Calculated properties

* Pd$_{4}$Lu$_{5}$La$_{2}$Li [P4/mmm]: r2SCAN frequency of the highest optical mode at q = 0 neglecting LO–TO splitting 275 cm^-1, lowest optic-mode frequency ω$_{opt}$,min 22 cm^-1, vibrational frequency of lanthanum moving in phase with its own copies 62 cm^-1